| Crystal | System | Method | Remark | Result |
|---|---|---|---|---|
| SnSSe on SnS₂ with the Se plane at the interface (Se-Sn-S upward), midway between AbC AcB and AbC BaC stacking | anion positions in capital letters, lowest plane first, strained to remove the lattice mismatch | optB86b-vdW | not checked against measurements; sensitive to the choice of valence shells | energy measured from that of the AbC AcB stacking sequence 20.83 meV per unit cell; van der Waals gap (distance between facing atomic planes) 3.132 Å |
| AbC BaC-stacked antiparallel heterobilayer of CdCl₂ on HfSe₂ | anion positions in capital letters, lowest plane first, strained to remove the lattice mismatch | r2SCAN+rVV10 | not checked against measurements | energy measured from that of the AbC AcB stacking sequence 7.86 meV per unit cell; van der Waals gap (distance between facing atomic planes) 3.155 Å; change in electrostatic potential from the bottom vacuum to the top vacuum 38.0 mV; ω_shear (rigid layers) 12.7 cm^-1; rigid-layer breathing mode frequency 28.8 cm^-1; sheet density of electrons donated by the lower layer to the upper layer -0.85 ×10¹² cm⁻² |